formula	space group	system	method	remark	result
HfGe3Si2N8	R3m	neutral N vacancy (next to 2 Ge, 1 Hf and 1 Si), 28-atom cell, from the pure elements	DFT-PBEsol	-	defect formation energy 2.66 eV
1T-TiSe2	P-3m1	Lu substituting for Ti, 11.1% Lu	vdW-DF	-	DOS within ~0.4 eV of E_F 0.243 states/eV per atom
Zr₆AuAg	I4/mmm	(100) surface, 6.7 Å slab	hybrid DFT (HSE06)	-	E_vac − E_F 3.80 eV
RbGeF₂Cl	P2₁/m	(010) surface, 12.0 Å slab	SG4	doubtful: it includes the strain energy of another functional's geometry	E_surf 0.10 J m⁻²
Tl₂CrF₆	P-3m1	(11-20) surface, 8.7 Å slab	CHGNet 0.3.0 (machine-learned potential)	-	E_surf 0.11 J m⁻²
trinickel phosphide	Cmcm	(001) surface, 9.9 Å slab	DFT (r2SCAN)	-	E_surf 2.13 J m⁻²
Zr3GeO8	I-42m	As substituting for Ge, 1 in 4	hybrid DFT (HSE06)	-	calculated largest spacing between adjacent energy levels near the Fermi level 3.121 eV; calculated E_gap (HOMO-LUMO) 1.155 eV; total magnetization of the cell 1 μB; largest on-site spin moment 0.175 μB
Rh₄Pt₅Zn	P4/mmm	-	DFT (r2SCAN)	-	atomic volume 14.4 Å3/atom
SrTiSn₃	P6₃/mmc	(11-20) surface, 3.5 Å slab	HISS	-	calculated bandgap energy 0.00 eV
ordered Cd₀.₇₅Zn₀.₂₅S	Amm2	Znᵢ[0] center, relative to the pure elements, supercell of 32 atoms	DFT-PBEsol	-	defect formation energy 2.17 eV
Sc₄ZrRh	C2/m	(110) surface, 6.3 Å slab	BEEF-vdW	doubtful: it includes the strain energy of another functional's geometry	E_surf 1.50 J m⁻²
ZrCu₆Ga₆	Immm	-	DFT (r2SCAN)	-	DOS within ~0.4 eV of E_F 0.237 states/eV per atom